{"compound": "a regular Al-O bond near the interface of Al2O3 on 4H-SiC(0001)", "system": "1.3 Å into the amorphous Al2O3 from interface 1, the Si face, (0001), of 4H-SiC against Al2O3, total charge 0, reaction: among the atoms of Al-O + HF, a step that breaks O-H and forms O-H", "method": "r2SCAN+rVV10", "remark": "one path at one site in one model; a more direct path may be much lower; not checked against measurements", "energy of the transition state relative to the neutral site alone and HF in the gas [eV]": -0.03}
{"compound": "wurtzite AlN", "space_group": "P63mc", "system": "Sn at the Al position (SnAl), charge 0, spin 1/2, about Cs symmetry, nucleus: Al with 4 N at 1.89 to 1.90 Å, 5.24 Å from the atom with the most spin, mean of 2 alike", "method": "HSE06", "remark": "this charge is never the stable one; the isotropic part lacks core polarization", "principal ²⁷Al hyperfine value (smallest in size) [MHz]": 10.1, "principal ²⁷Al hyperfine value (middle in size) [MHz]": 10.3, "principal ²⁷Al hyperfine value (largest in size) [MHz]": 11.6}